Calculated properties

r²SCAN ΔSCF on r²SCAN+rVV10 geometries predicts that an N atom (in C6H16N, which has no bond to the surface; bonded to H and 3 C; donating an H bond to O) of reacted NEt3 (turned into C6H16N (with H from the slab, with no bond to the surface)) on (111)-oriented TiN with O on every N site of the next growth layer and H attached to one of every three such O atoms (coverage = 1.08/nm2) (remark: its lab check passed, but had no case like this; an idealized termination; other products may be lower; the hole is probably overscreened in this small cell; a charge-transfer final state, so the main line may lie higher) has an EB(N 1s) (EF = 0, calibrated to one experimental line) of 402.78 eV, an EB(N 1s) − EB(substrate N 1s) of 5.56 eV and a N 1s XPS shift due to final-state effects, measured from the substrate's own peak of 2.30 eV.

r²SCAN on r²SCAN+rVV10 geometries gives a C atom (bonded to O and W; C-O 1.15 Å, C-W 2.01 Å; one of 2 alike) of intact adsorbed W(CO)6 on TiSi2(001) (Strukturbericht C54, clean surface) (coverage = 0.64/nm2) (remark: the thin slab distorts; the surface is metastable, as it has a lower form; at best metastable, as a reacted form is lower) a Bader atomic charge q(C) in the electronic ground state of 0.85 e, a Bader charge on C in the core-hole state, including the charge of the hole of 0.21 e, a ΔN_Bader of the adsorbate (core-hole state minus ground state, overestimates charge transfer) of 0.82 and a difference between the highest and lowest initial-state C 1s shifts of like atoms of 0.06 eV.

PBE0-D3(BJ)//ωB97X-D3(BJ) predicts that gaseous ZrCpCl3 (name: trichloro(cyclopentadienyl)zirconium) (remark: not checked against measurements) has an ionisation energy (vertical) of 9.60 eV, an IE_ad of 9.20 eV, a vertical first electron affinity of 0.61 eV, an AEA of 1.10 eV and a VDE of the anion of 1.51 eV.

r2SCAN meta-GGA gives layered hexagonal phase of GaN with a scandium cation fraction of 8.33%, constrained to stay flat (lattice-matched in plane to wurtzite (0001), biaxially strained by -3%, one SQS supercell (Ga44Sc4N48)) (remark: not checked against measurements) a relative energy with respect to the wurtzite film of 628.7 meV per formula unit.

B2GP-PLYP-D3(BJ)//ωB97X-D3(BJ) predicts that the gas-phase ion-pair formation e⁻ + Ru(allyl)2(CO)2 → Ru(allyl)2(CO)⁻ + CO⁺ + e⁻ (remark: not checked against measurements) has an Eth (thermochemical, 0 K) of 14.83 eV.

r²SCAN+rVV10 predicts that Si2Cl6 on a clean silicon (100) surface, p(2×2) reconstruction with asymmetric (buckled) dimers (undissociated, 0.85 molecules/nm²) (remark: at best metastable, as a reacted form is lower in r2SCAN+rVV10) has a minimum Si–Si bond length, adsorbate to surface of 2.35 Å, a shortest Cl-Si bond length between adsorbate and surface of 2.24 Å, a largest change in Si–Cl bond distance upon adsorption of 0.304 Å and a largest Δr(Si–Si) upon adsorption of 0.145 Å.

r²SCAN+rVV10//rev-vdW-DF2 predicts that the reaction C2H4* → CH2CH* + H* on Si-terminated ZrSi2(021) (axes c < a < b) (remark: not checked against measurements) has a ΔE_rxn (species adsorbed separately) of -0.31 eV.

r²SCAN on HSE06 geometries predicts that a Ni_In center in bixbyite diindium trioxide in Ia-3, cubic (charge -1, spin 1, on the In site with 6 O at a mean 2.18 Å, about S6 symmetry, nucleus: O with 4 In at 2.13 to 2.23 Å, 4.55 Å from the atom with the most spin, mean of 6 alike) (remark: in a test radical the isotropic part was over 25% off the all-electron value) has a ¹⁷O isotropic hyperfine coupling constant of -0.69 MHz and an electron–nuclear dipolar coupling constant T for ¹⁷O (A∥ = A_iso + 2T) of -0.24 MHz.

RPBE//rev-vdW-DF2 gives the reaction MoO2Cl2* + Si* → MoO2Cl* + SiCl* on Mo(321) (remark: this method puts whole depositions too far uphill) a ΔE_rxn (species adsorbed separately) of 0.52 eV.

HISS predicts that Y on Si's site in α-quartz SiO2 in P3221 (net spin 1 μB at charge 0 and 0 μB at charge -1) (remark: it has rearranged away from the named sites; one vibration describes it poorly; the carrier changes its orbital on the way; such barriers missed their lab check, and real ones can be far lower) has a ΔEb for e⁻ capture (Marcus), initial charge state 0 of 2.18 eV and a Marcus-theory energy barrier to hole capture, initial charge -1 of 0.00 eV.

scalar-relativistic LDA predicts that the isolated neutral Rh–Cd diatomic system (lowest-energy state found, with respect to the isolated atoms) (remark: not checked against measurements) has an interatomic potential energy U(r) at r = 0.35 Å of 8457.8 eV, an interatomic potential energy U(r) at r = 0.4 Å of 5800.2 eV, an interatomic potential energy U(r) at r = 0.45 Å of 4155.0 eV, an interatomic potential energy U(r) at r = 0.5 Å of 3078.0 eV, an interatomic potential energy U(r) at r = 0.6 Å of 1754.6 eV and an interatomic potential energy U(r) at r = 0.7 Å of 1002.9 eV.

PBE0-D3(BJ)//ωB97X-D3(BJ) gives the gas-phase reaction Si(OCH3)3(CH2CH2CH3) + SiF(OSiH3)3 → SiF(OCH3)2(CH2CH2CH3) + Si(OCH3)(OSiH3)3 (second reactant: a molecular model of a fluoride; surface modeled: silica) (remark: not checked against measurements; part of the path wasn't followed, so the barrier may be higher) a ΔH‡(298 K) relative to separated reactants on the singlet surface of 62.2 kJ/mol.

HSE06 hybrid DFT predicts that a Pd_Hf center in baddeleyite-type hafnium(IV) oxide (spin state with total moment 1 μB for defect charge -1 and 0 μB for defect charge -2, metastable form of the defect at charge -2) (remark: a lower electronic state was found; such energies were too low in their lab check) has a vertical optical emission energy, conduction band to defect, charge -1 before capture of 1.28 eV and a vertical photoionization energy for electron emission from charge state -2 of 3.45 eV.

optB88-vdW//rev-vdW-DF2 gives the reaction Ni(CH3CH(CH2)CH3)(tmeda)Cl* → Ni(CH3C(CH2)CH3)(tmeda)Cl* + H* on Al/Ni-terminated NiAl(110) (tmeda: tetramethylethylenediamine) (remark: the same calculation in rev-vdW-DF2 missed its lab check) a barrier height from the adsorbed reactant to the transition state of 1.35 eV.

r²SCAN+rVV10//rev-vdW-DF2 predicts that the elementary step *Ir(CH2CHCH2)3 + *H → *Ir(CH2CHCH2)2 + *CH3CHCH2 on the Si-terminated (011) surface of IrSi (b < a < c setting) (remark: the same calculation in rev-vdW-DF2 missed its lab check; DFT didn't follow the whole path) has an activation barrier from reactants adsorbed at infinite separation of 1.09 eV.

ωB97M-V//r²SCAN+rVV10 gives SiCl4 adsorbed on hydroxylated β-Ga2O3(010), with 5.8 terminal OH and 5.8 bridging OH per nm² (coverage 0.73 per nm², intact) (remark: not checked against measurements; at best metastable, as a reacted form is lower in r2SCAN+rVV10; a bond of the surface opens) a ΔE_ads (negative means binding) of -1.22 eV.

rev-vdW-DF2 gives an ordered monolayer of the aminosilane C10H17NSi (O-H* + R-SiMe2(NMe2) → O-SiMe2R* + HNMe2, R = phenyl) on α-Al2O3(0001) hydroxylated to 15.3 bridge-bonded OH per nm² (coverage 2.04 molecules nm⁻², 2 per surface cell) (remark: this kind of calculation missed its lab check; such tilts were far too large) an average cant angle of the tails, measured from the surface normal of 51.5 °.

DD-PBE0 on r²SCAN geometries predicts that an extra Li atom in amorphous Ta3N5 (charge +1, mean over cells) (remark: not checked against measurements; a learned potential made the glass; a lower path may be missing) has a migration energy barrier to a distance of 10 Å, referenced to the lowest site of 2.08 eV.

r2SCAN meta-GGA predicts that a free-standing 1.21 nm thick (100) film of TaAs (tantalum monoarsenide) in I41md, tetragonal ([010] transport, 7 ML slab, 300 K) (remark: not checked against measurements; magnetic here, unlike the bulk, perhaps spuriously; functionals differ widely on its moments) has a width-normalized ballistic conductance at ΔEF = -0.2 eV of 3.70 G₀/nm, a width-normalized ballistic conductance at ΔEF = -0.1 eV of 3.55 G₀/nm, a width-normalized ballistic conductance at ΔEF = +0.1 eV of 2.36 G₀/nm and a width-normalized ballistic conductance at ΔEF = +0.2 eV of 2.65 G₀/nm.

transition-state theory on optB88-vdW//r²SCAN+rVV10 (no better than guessing on published processes) predicts that the initial uptake of SiH3(NSi2H6) with no inhibitor on Si(100)-(2×1), with one H on each dimer atom versus amorphous SiO2 with 4.1 OH per nm² (precursor at 10 Pa) (remark: r2SCAN+rVV10 missed its lab check on sticking probabilities; first steps on ideal surfaces, not a film's selectivity; one patch of a glass that a learned potential made; the slab has a lower form; this approach missed its lab check on selectivity) has an uptake-rate ratio of hydrogen-passivated silicon to SiO2 at 150 °C (log10 scale) of -17.0, an uptake-rate ratio of hydrogen-passivated silicon to SiO2 at 250 °C (log10 scale) of -13.5 and an uptake-rate ratio of hydrogen-passivated silicon to SiO2 at 350 °C (log10 scale) of -11.1.

DLPNO-CCSD(T)/CBS//B3LYP-D4 plus ωB97M-V/SMD solvation with no outer waters and a literature proton hydration energy predicts that the aqueous equilibrium [Zn(C2H7NO)(H2O)4]²⁺ ⇌ [Zn(C2H7NO)(OH)(H2O)]⁺ + 2 H2O + H⁺ (ligand, in any protonation state: ethanolamine) (remark: the same calculation in ωB97M-V/SMD missed its lab check; the method's mean absolute error on like measurements is 4.4 log units) has an acid dissociation exponent at 25 °C of 6.4.

r²SCAN+rVV10 predicts that the 6-cation-layer rutile (P42/mnm) SnO2(101) slab in vacuum (bare slab subjected to a biaxial strain of -2%) (remark: not checked against measurements) has an average bond length in cation layer 1 from the surface (averaged over both surfaces) of 2.032 Å, an average bond length in cation layer 2 from the surface (averaged over both surfaces) of 2.046 Å and an average bond length in cation layer 3 from the surface (averaged over both surfaces) of 2.048 Å.

rev-vdW-DF2//r²SCAN+rVV10 gives the ligand transfer F* + BBr3 → Br* + BFBr2, which hands Br to a top Hf atom (originally bonded to 6 F) on HfF4(100) slab (1.52 nm^2 surface supercell) (remark: not checked against measurements) an E_ads of the reactant prior to reaction (more negative = stronger binding) of -0.37 eV, an E_rxn, isolated reactants to isolated products of -0.37 eV, an energy of reaction from the isolated reactants to the adsorbed products, without desorption of -0.36 eV and a desorption energy (E_des) of the gas-phase product of -0.01 eV.

DFT (PBEsol) gives perovskite SrTiO3 with 4 Ba for Sr in 8 formula units (one quasi-random cell, (001) film at -2% biaxial strain, space group P42mc) (remark: not checked against measurements; for one orientation of the dopants) a strain energy with respect to the stress-free structure of 28.8 meV per formula unit and an average in-plane stress (tensile positive) of -4.7 GPa.

LAK on r²SCAN geometries predicts that a Zn atom (bonded to 4 O; to 5 O without the defect; 2.77 Å from the defect) at interstitial H (charge -1; as a hydroxyl; nearest metals Ga at 2.3 Å, Zn at 2.8 Å, Ga at 3.0 Å, Ga at 3.1 Å and Ga at 3.1 Å) in amorphous Ga-Zn oxide (Ga:Zn = 5:1) (remark: such values missed their lab check; a learned potential made the glass; metals trap two of the electrons, and in HSE06 such forms are almost never as stable as charge +1) has a ⁶⁷Zn quadrupole coupling C_Q (eQV_zz/h) of 19.2 MHz.

harmonic transition-state theory on rev-vdW-DF2 gives the reaction CO2* → CO* + O* on Si-terminated CoSi2(111) (remark: this method missed its lab check on barriers; the barrier may be too low, as DFT didn't follow the whole path) a log10(k1/s⁻¹), forward step, T = 200 °C of 5.5, a log10(k1/s⁻¹), forward step, T = 300 °C of 7.0, a log10(k1/s⁻¹), forward step, T = 400 °C of 8.1, a log10 kb (s⁻¹ per site, unit coverages) at 300 °C of 3.9 and a log₁₀ of the surface reaction probability per collision from the gas phase at 300 °C of -4.0.

HISS gives an O_N center in β-trisilicon tetranitride (at the N site with 3 Si neighbors (average distance 1.74 Å), spin moment 1 μB in the -2 charge state and 0 μB in the -3 charge state, with the -3 charge state in a metastable structure) (remark: it has rearranged away from the named sites; one charge is never the lowest (negative U); this method missed its lab check) a (2-/3-) triple acceptor level above the valence band of 5.64 eV and a (2-/3-) triple acceptor level below the conduction band of 0.99 eV.

r2SCAN meta-GGA gives an In atom (bonded to 5 O; 3.46 Å from the defect) at interstitial H (charge -1; as H on metal; nearest metals In at 1.8 Å, In at 2.1 Å, Zn at 2.9 Å, In at 3.4 Å and In at 3.5 Å) in a-InGaZnO4 (low density, 5.53 g/cc) (remark: not checked against measurements; a learned potential made the glass; usually not the lowest form at this charge; without the cell's charged background, about 0.2 eV higher per unit of positive charge; with the core hole its sign may differ) an initial-state In 1s core-level shift (CLS) from the mean In binding energy in the defect-free film of -0.11 eV and an initial-state In 1s core-level shift (CLS) from the same atom's binding energy in the pristine structure of -0.04 eV.

ωB97M-V//ωB97X-D3(BJ) predicts that the gas-phase dissociation ZrCp2Cl2⁻ → ZrCp2Cl + Cl⁻ (remark: not checked against measurements) has a ΔE of dissociation at 0 K of 1.75 eV.

TASK gives an N vacancy near the interface of Si3N4 on the polar faces of Al0.25Ga0.75N (4.0 Å deep in a-Si3N4 on N-face Al0.25Ga0.75N (000-1), interface 2, 3 Si neighbours) (remark: one site in one model; not converged with the cell's size; the same calculation in HSE06 missed its lab check) an effective correlation energy U (negative for negative-U behavior), charge state +2 of -1.00 eV.

r²SCAN-D4//ωB97X-D3(BJ) predicts that Mo(NH2) → Mo + NH2 (gas phase) (remark: not checked against measurements; a structure keeps a stray imaginary mode) has a BDE(0 K) of 2.60 eV.

PBEsol + Kubo-Greenwood gives randomly placed N vacancies in W2N in I41/amd (12.0 per 100 lattice sites, or 36% of the N sites, atoms at rest, averaged over directions) (remark: not checked against measurements) a ρ0 of 90.4 uOhm cm and a specific residual resistivity of the defects ρ0/c of 7.5 μΩ cm per % of sites.